We ran DFT (r2SCAN) on a-ZrO2 covered by crystalline Pt3Nb, with 2 interfacial O atoms per nm² (remark: a learned potential made the glass) and found that its vacuum work function of the separated metal slab is 5.423 eV and its unrelaxed Wad is 3.212 J/m2.
We ran DFT (r2SCAN) on a-Al2O3 covered by crystalline Zn (remark: a learned potential made the glass) and found that its vacuum work function of the separated metal slab is 4.352 eV and its unrelaxed Wad is 0.693 J/m2.
We ran DFT (r2SCAN) on a-ZrO2 covered by largely disordered Ni3Pb, with 7 interfacial O atoms per nm² (remark: a learned potential made the glass) and found that its vacuum work function of the separated metal slab is 4.679 eV.
When a-ZrO2 covered by largely disordered LuNi, with 7 interfacial O atoms per nm² is calculated with DFT (r2SCAN) (remark: a learned potential made the glass), the vacuum work function of the separated metal slab is 3.691 eV.